DFT results

NaCl3 (Pnma) was studied in r²SCAN, where its electron effective mass along a equals 2.7 m_0, its me* along c equals 3.2 m_0 and its me* along b equals 10 m_0.

C13H10N4O (P-1) was studied in r2SCAN+rVV10, where its effective mass of conduction electrons along a direction inclined 3° to the reciprocal lattice vector a* equals 1.1 m_0 and its electron effective mass me* (2° off the b-axis) equals 3.4 m_0.

Within r2SCAN+U, FeMoO4F (C2/c) is found to have a me* along [101] of 3.8 m_0 and a me* along b of 4.2 m_0.

Na3IrO4 (Cmmm) was studied in r²SCAN, where its me* along c equals 5.9 m_0 and its electron effective mass along a equals 31 m_0.

Within r²SCAN, Na2CuAlAs2 (Ibam) is found to have a me* along c of 0.13 m_0, a me* along b of 0.13 m_0 and an electron effective mass along a of 0.18 m_0.

BaPdIrO6 (P312) was studied in r²SCAN, where its in-plane (ab) electron effective mass equals 16 m_0.

Cs2Sr2AsP (P4mm) was studied in r2SCAN+rVV10, where its in-plane (ab) electron effective mass equals 0.26 m_0 and its me* along c equals 0.37 m_0.

Within r2SCAN+rVV10, Na2Y2ZrSe6 (C2/m) is found to have a me* along b of 0.55 m_0, a me* (3° from [100]) of 0.58 m_0 and an electron effective mass in a direction tilted 3 degrees from the perpendicular to the ab plane of 1.0 m_0.

GaAlS2 (C2/c) was studied in r2SCAN+rVV10, where its effective electron mass at 9° to the [101] direction equals 0.34 m_0, its me* along b equals 0.62 m_0 and its effective electron mass at 11° to the [10−1] direction equals 0.88 m_0.

Within r²SCAN, MgSnO3 (Pnma) is found to have a me* along b of 0.31 m_0, a me* along c of 0.31 m_0 and an electron effective mass along a of 0.34 m_0.

Within r2SCAN+rVV10, SrGeAs2 (I-42d) is found to have an in-plane (ab) electron effective mass of 0.37 m_0 and a me* along c of 0.45 m_0.

ZnRhPuO6 (P-31c) was studied in r²SCAN, where its in-plane (ab) electron effective mass equals 4.4 m_0.

Within r²SCAN, MgB9N (R-3m) is found to have an in-plane (ab) electron effective mass of 0.48 m_0 and a me* along c of 0.40 m_0.

K2MgHfSe4 (P2/m) was studied in r2SCAN+rVV10, where its me* along b equals 0.22 m_0, its me* along [101] equals 1.1 m_0 and its effective electron mass at 8° to the [10−1] direction equals 28 m_0.

KAm2NbO6 (C2/m) was studied in r²SCAN, where its electron effective mass along a equals 4.6 m_0 and its me* along b equals 10 m_0.

Within r²SCAN, NaBeVO4 (I-4) is found to have an in-plane (ab) electron effective mass of 4.1 m_0 and a me* along c of 10 m_0.